{"formula": "β-Si3N4(10-10) with 4.5 NH2 and 4.5 NH per nm²", "case": "band of the antisymmetric N-H stretch of weakly hydrogen-bonded NH2 bonded to Si (one mode per cell) at the reacting site after the step N-H* + Hf(NMe2)4 → N-Hf(NMe2)3* + HNMe2, 1.3 nm² cell", "xc": "r²SCAN+rVV10", "remark": "such values missed their lab check in r2SCAN+rVV10; the product may have lower forms", "harmonic wavenumber [cm-1]": 3520, "harmonic wavenumber with D in place of H [cm-1]": 2588}
{"formula": "oxidative attack of H2SO5 in water on the Si–Si bond of Si(OH)F-Si at a (100)-type edge of the hydrogen-terminated Si10 cage model of silicon", "case": "multi-step oxidation pathway, 3 extra explicit waters, 1 mol L⁻¹ pre-associated etchant", "xc": "PBE0-D3(BJ)/SMD//B3LYP-D4", "remark": "this method missed its lab check", "Gibbs energy of the reactant complex relative to the separated reactants (25 °C) [kJ/mol]": 11.1, "Gibbs energy of the first transition state relative to the separated reactants (Si-O forms and H transfer, 25 °C) [kJ/mol]": 65.3, "Gibbs energy of the intermediate relative to the separated reactants (adduct, 25 °C) [kJ/mol]": 59.8, "Gibbs energy of the second transition state relative to the separated reactants (Si-O forms, Si-Si breaks, O-O breaks and H transfer, 25 °C) [kJ/mol]": 65.6, "Gibbs energy of the product complex relative to the separated reactants (25 °C) [kJ/mol]": -490.0}
{"formula": "aqueous H2O2/F⁻ oxidation of the Ge-Si bond in a Ge(SiH3)3-SiH3 cluster representing SiGe", "case": "3 additional explicit waters, 1 M preassociated etchant, alternative (not the lowest) path, multistep oxidation", "xc": "LC-ωPBE-D3(BJ)/SMD//B3LYP-D4", "remark": "this method missed its lab check; rough, as a constrained structure stands in for a saddle; ωB97M-V's barriers for Ge and SiGe are far above those from measured etch rates", "Gibbs energy barrier at 25 °C (largest rise from the reactants or any minimum reached first) [kJ/mol]": 129.3}
{"formula": "a-In-Ga-O (cation ratio In:Ga = 1:1)", "case": "O atom (neighbours Ga at 1.84 Å (which has 4 O), In at 2.11 Å (3 O), In at 2.13 Å (5 O); 1.97 Å from the defect) at an O vacancy with one H 3.4 Å away (charge -1; as H on metal; the missing O was bonded to 3 In and 1 Ga; the metals nearest to the vacant site are In at 1.5 Å, In at 2.0 Å, Ga at 2.2 Å, In at 3.3 Å and Ga at 3.6 Å)", "xc": "HSE06 ΔSCF on r²SCAN geometries", "remark": "not checked against measurements; a learned potential made the glass; metals trap two of the electrons, and in HSE06 such forms are almost never as stable as charge +1; without the cell's charged background, about 0.2 eV higher per unit of positive charge", "core-level O 1s binding-energy shift (relative to its element's mean in the defect-free film) [eV]": -0.28}
{"formula": "a (001) superlattice of perovskite SrTiO3 and CaTiO3", "case": "1 and 3 cation planes in turn, stress-free, space group Pmc21, pseudocubic axes a ≤ b", "xc": "r²SCAN+rVV10", "remark": "not checked against measurements; omits the quantum motion that keeps real SrTiO3 non-polar", "mean polar displacement of Ti along a [Å]": 0.004, "mean polar displacement of Ti along b [Å]": 0.004, "mean polar displacement of Ti along c [Å]": 0.000, "ionic polarization from formal charges [μC/cm²]": 0.2}
{"formula": "one additional H atom incorporated in an amorphous W4N matrix", "case": "single cell, lowest-energy site, W neighbors at 1.88, 1.94 and 1.96 Å, no ZPE", "xc": "RPBE on rescaled r²SCAN geometries", "remark": "not checked against measurements; a learned potential made the glass", "solution energy at the most stable site (per atom, from H2 gas) [eV]": -0.10}
{"formula": "InAlP2", "sg": "P-4m2", "case": "Bi on Al's site", "xc": "DD-RSH-CAM", "remark": "spin-orbit coupling matters here, and is left out; a charge may not be stable", "transition level above valence band (0/-1) [eV]": 2.32, "transition level below conduction band (0/-1) [eV]": 0.05}
{"formula": "α-cristobalite SiO2(101) with 4.9 single silanols per nm²", "case": "C atom (in a molecule with no bond to the surface; bonded to 3 H and C; one of 2 alike) of intact adsorbed SiMe3(NEt2), coverage 0.61 per nm²", "xc": "r²SCAN ΔSCF on r²SCAN+rVV10 geometries", "remark": "not checked against measurements", "core-level C 1s binding-energy shift (relative to C bonded to 3 H and C in gaseous SiMe3(NEt2)) [eV]": -0.02}
{"formula": "Pt2Al3", "sg": "P-3m1", "case": "isolated [10-10] wire in vacuum, 1.03 nm in diameter,, Al22Pt16 per period, 38 atoms in total", "xc": "DFT (r2SCAN)", "remark": "this method missed its lab check on elements' work functions", "work function [eV]": 4.63}
{"formula": "monoclinic HfO2", "sg": "P21/c", "case": "complex formed by a titanium-for-hafnium substitution and a lutetium-for-hafnium substitution, charge 0, spin 1/2, about C1 symmetry, nucleus: Lu with 7 O at 2.14 to 2.33 Å, part of the defect, 3.91 Å from the atom with the most spin", "xc": "r²SCAN on HSE06 geometries", "remark": "the isotropic part lacks core polarization", "isotropic ¹⁷⁵Lu hyperfine coupling a [MHz]": -3.12, "axial ¹⁷⁵Lu hyperfine coupling b (A∥ = a + 2b) [MHz]": 0.05}
{"formula": "MgO", "sg": "Fm-3m", "case": "Sc on Mg's site next to a vacancy of Mg, charge +2, spin 3/2, about C2v symmetry, nucleus: O with 6 Mg at 2.08 to 2.14 Å, 2.93 Å from the atom with the most spin, mean of 4 alike", "xc": "hybrid DFT (HSE06)", "net p spin on the atom (in its PAW sphere) [electrons]": 0.029}
{"formula": "single Ti adatom at a square-microfacet (A-type) step on the Ir(111) surface", "xc": "transition-state theory on RPBE with r²SCAN+rVV10's prefactor", "remark": "the same calculation in r2SCAN+rVV10 missed its lab check on barriers; the prefactor is assumed, and may be tenfold off", "rate per path of descending the step by exchange (25 °C) [s⁻¹]": 0.50, "rate per path of descending the step by exchange (100 °C) [s⁻¹]": 190, "rate per path of descending the step by exchange (250 °C) [s⁻¹]": 170000, "rate per path of descending the step by exchange (400 °C) [s⁻¹]": 7.4e+06}
{"formula": "Ni2Al3", "sg": "P-3m1", "case": "Bi migration by the vacancy mechanism, starting from Bi on Ni's site and a vacancy of Ni, whose lowest pair has Bi moved to Al's site, rich limits set by the pure elements or spontaneous vacancies, ignoring other compounds", "xc": "DFT (r2SCAN)", "remark": "this method missed its lab check; an upper bound; diffusion in real samples may be far faster", "activation energy of diffusion with equilibrium vacancies (Ni-rich) [eV]": 3.31, "activation energy of diffusion with equilibrium vacancies (Al-rich) [eV]": 1.71}
{"formula": "Ag migration along the hcp Ru (10-12)[1-210] symmetric tilt GB", "xc": "DFT-PBEsol", "remark": "the same calculation in r2SCAN missed its lab check", "segregation energy from its most stable site in bulk Ru (negative if bound) [eV]": -0.60}
{"formula": "one CH4 molecule on free-standing monolayer h-BN with a triangular 16-atom hole (ten B and six N) whose 12 rim atoms are replaced by O", "case": "the relaxed defect's two sides differ, and one is called the upper, in its physisorption well on the upper side", "xc": "r²SCAN+rVV10", "height of its centre of mass above the sheet's mid-plane [Å]": 3.30, "lateral distance of its centre of mass from the defect's centre [Å]": 5.30, "Bader charge of the molecule [e]": 0.00, "shortest distance from the molecule's H to the sheet's B [Å]": 3.01, "shortest distance from the molecule's C to the sheet's B [Å]": 3.47, "shortest distance from the molecule's C to the sheet's N [Å]": 3.37}
{"formula": "sapphire (Al2O3)", "case": "complex formed by a zinc-for-aluminum substitution and a carbon-for-oxygen substitution, charge 0, spin 1/2, about C1 symmetry, nucleus: Al with 5 O at 1.80 to 2.03 Å and 1 C at 2.00 Å, 2.0 Å from the atom with the most spin", "xc": "PBEsol on HSE06 geometries", "remark": "this charge is never the stable one", "net spin on the atom (in its Voronoi cell) [electrons]": 0.025}
{"formula": "Y at the Σ3 (111)[1-10] symmetric tilt grain boundary of bcc Mo", "case": "solute on the Mo site 2.9 Å away from the interface plane, boundary area of 0.69 nm² per solute atom", "xc": "DFT (r2SCAN)", "remark": "this method missed its lab check", "segregation energy from a substitutional site in bulk Mo (negative if bound) [eV]": 0.12}
{"formula": "pseudomorphic Si0.5Ge0.5/Si(001)", "case": "Si atom (bonded to 2 Si at 2.38 Å and 1 Ge at 2.56 Å; 2.0 Å from the defect's centre; 0.7 Å into the Si from the interface) at a Si vacancy (charge -1; spin moment 1 μB; 0.7 Å into the Si0.5Ge0.5 from the interface) in a stack", "xc": "PBEsol ΔSCF on HSE06 geometries", "remark": "atoms' shifts narrowly missed their lab check; one small model of the interface; the mean of any spin-split line; includes a move of the unpaired electrons, which photoemission may not show; the frozen core made Si's shifts 12% too large in test molecules", "core-level Si 2p binding-energy shift (relative to the same atom without the defect) [eV]": -0.11}
{"formula": "a-In-Ga-O (cation ratio In:Ga = 3:1)", "case": "In atom (bonded to 6 O; 3.12 Å from the defect) at interstitial H (charge -1; as H on metal; nearest metals In at 1.8 Å, In at 1.9 Å, In at 3.0 Å, In at 3.1 Å and In at 3.1 Å)", "xc": "LAK on r²SCAN geometries", "remark": "such values missed their lab check, which had only other elements; a learned potential made the glass; usually not the lowest form at this charge", "quadrupole coupling C_Q of ¹¹⁵In [MHz]": -165}
{"formula": "amorphous In-Ga-Zn oxide (In:Ga:Zn = 1:4:1)", "case": "In atom (with a share of the trapped electrons; neighbours O at 2.15, 2.16, 2.19, 2.39 and 2.43 Å; nearest metal In at 2.84 Å; 3.07 Å from the defect) at interstitial H (charge -1; as a hydroxyl; nearest metals Zn at 2.7 Å, In at 2.7 Å, In at 3.1 Å, Zn at 3.2 Å and Ga at 3.3 Å)", "xc": "DFT (r2SCAN)", "remark": "a learned potential made the glass; metals trap two of the electrons, and in HSE06 such forms are almost never as stable as charge +1", "gain of s electrons in the atom's sphere (relative to the same atom without the defect)": 0.06}
{"formula": "the reaction Si3H8* → SiH3SiH2* + SiH3* on Si-terminated tetragonal WSi2(112) precovered with 14.5 Si per nm²", "case": "1.24 nm² cell", "xc": "optB88-vdW//rev-vdW-DF2", "remark": "not checked against measurements; the surface itself rearranges; the layer rearranges into a lower form than its reference; an adsorbed state may be short-lived; the search may have missed a lower arrangement of the layer", "reaction energy (each species adsorbed separately) [eV]": -1.66}
{"formula": "a-Ga-Zn-O (cation ratio Ga:Zn = 2:1)", "case": "Zn atom (neighbours O at 1.83, 1.93 and 1.95 Å; nearest metal Zn at 2.93 Å; 2.17 Å from the defect) at an O vacancy (charge +2; the missing O was bonded to 2 Ga and 1 Zn; nearest metals Zn at 2.2 Å, Ga at 2.9 Å, Ga at 3.4 Å, Ga at 3.4 Å and Zn at 3.4 Å)", "xc": "DFT (r2SCAN)", "remark": "such values missed their lab check; a learned potential made the glass; includes a lasting rearrangement of the glass", "quadrupole coupling C_Q of ⁶⁷Zn [MHz]": 53.0, "field-gradient asymmetry η": 0.31}
{"formula": "a-Ga-Zn-O (cation ratio Ga:Zn = 5:1)", "case": "O atom (bonded to 3 Ga; 3.04 Å from the defect) at interstitial H (charge -1; as H on metal; nearest metals Zn at 1.7 Å, Ga at 1.7 Å, Ga at 2.6 Å, Ga at 2.6 Å and Ga at 3.3 Å)", "xc": "HSE06 on r²SCAN geometries", "remark": "such values missed their lab check; a learned potential made the glass; usually not the lowest form at this charge", "quadrupole coupling C_Q of ¹⁷O [MHz]": 6.20}
{"formula": "otherwise H-covered 3C-SiC(001)-2×1", "case": "reaction SiHCl(g) → SiHCl* (addition to dangling bonds; one Si atom bonds to the bare site) at a bare Si atom, H on an adjacent Si, 1.52 nm² surface cell", "xc": "ωB97M-V//r²SCAN+rVV10", "remark": "not checked against measurements", "reaction energy (from the separated reactants to the product) [eV]": -2.10}
{"formula": "NiSi2", "sg": "Fm-3m", "case": "interstitial H, another low site, H next to 1 Ni, 1.57 Å from the nearest ideal Ni site", "xc": "DFT (r2SCAN)", "shortest H-Ni distance [Å]": 1.48}
{"formula": "bare Ni(111)", "case": "ordered monolayer of the phosphonic acid C8H19O3P (R-PO(OH)2 → RPO3* + H2, R = octyl), 4.81 molecules per nm², 1 per cell", "xc": "r²SCAN+rVV10 on rev-vdW-DF2 geometries", "remark": "not checked against measurements; uncertain by about 0.2 μB", "change in the ferromagnetic slab's spin moment on coating [μB per molecule]": 0.1}
{"formula": "Al vacancy close to the SiO2/Al0.25Ga0.75N interface for the two polar orientations of Al0.25Ga0.75N", "case": "at 3.1 Å into Al0.25Ga0.75N off interface 1, the Al0.25Ga0.75N (0001) metal-polar face bordering SiO2, with bonds to 4 N", "xc": "TASK", "remark": "one site in one model; shallow levels aren't counted; the defect moves or rebonds away from this site; includes a wider rearrangement of the stack", "stable charge with the Fermi level at the VBM of Al0.25Ga0.75N [e]": 3, "stable charge with the Fermi level at the CBM of Al0.25Ga0.75N [e]": -3}
{"formula": "diffusion of the pair of substitutional As and a vacancy on Si sites along the (113) twin boundary in C54 TiSi2", "case": "a < b < c", "xc": "DFT-PBEsol", "remark": "not checked against measurements", "segregation energy from the same defect in bulk TiSi2 (negative if bound) [eV]": -1.96}
{"formula": "a-In-Zn-O (cation ratio In:Zn = 2:1)", "case": "Zn atom (bonded to 5 O; 3.82 Å from the defect) at an O vacancy holding one H (charge +1; as H on metal; the missing O was bonded to 3 In and 1 Zn; nearest metals In at 2.3 Å, In at 2.4 Å, In at 2.4 Å, Zn at 2.7 Å and In at 2.9 Å)", "xc": "LAK on r²SCAN geometries", "remark": "such values missed their lab check; a learned potential made the glass; the structure isn't a minimum in HSE06; includes a lasting rearrangement of the glass", "quadrupole coupling C_Q of ⁶⁷Zn [MHz]": 12.8}
{"formula": "hexagonal La2O3", "case": "complex formed by a germanium-for-lanthanum substitution and an aluminum-for-lanthanum substitution, q = -1", "xc": "DFT (r2SCAN)", "remark": "such values missed their lab check, which had only other elements", "initial-state La 3d binding-energy shift from the perfect crystal (mean over 2 atoms 3.2 Å from the defect's centre) [eV]": 0.03, "initial-state La 3d binding-energy shift from the perfect crystal (one atom 5.0 Å from the defect's centre) [eV]": 0.09, "initial-state La 3d binding-energy shift from the perfect crystal (mean over 2 atoms 5.9 Å from the defect's centre) [eV]": -0.41, "initial-state La 3d binding-energy shift from the perfect crystal (one atom 6.9 Å from the defect's centre) [eV]": -0.32}
{"formula": "(001)-oriented monoclinic ZrO2 after surface hydroxylation (7.5 × 10¹⁴ OH/cm² in bridging sites)", "case": "Hf atom (in C7H12HfNO; bonded to O, N and 5 C, and to 3 O of the surface) of the adsorbed product of the step O-Hf(C5H5)(NMe2)2* + H2O → O-Hf(C5H5)(NMe2)(OH)* + HNMe2 (earlier: HfCp(NMe2)3 binds at O-H and loses NMe2 as HNMe2), surface concentration Γ = 0.93 nm⁻²", "xc": "r²SCAN on r²SCAN+rVV10 geometries", "remark": "the product may have lower forms", "Bader charge of Hf (ground state) [e]": 2.51, "Bader charge of Hf (with the core hole, counting its charge) [e]": 2.53, "adsorbate's gain of Bader electrons with the core hole (which overstates the charge transfer)": 0.34}
{"formula": "gaseous WCl5(thf)⁻", "case": "triplet, anion of: pentachloro(tetrahydrofuran)tungsten", "xc": "ωB97X-D3(BJ)", "shortest W-Cl distance (center to ligand) [Å]": 2.292, "longest W-Cl distance (center to ligand) [Å]": 2.399, "W-O distance [Å]": 2.169, "smallest Cl-W-Cl angle [degrees]": 89, "largest Cl-W-Cl angle [degrees]": 174, "smallest Cl-W-O angle [degrees]": 83}